CaHfAs2 [R-3m] | DFT (r2SCAN) | shear modulus: 55 GPa | Young's modulus: 134 GPa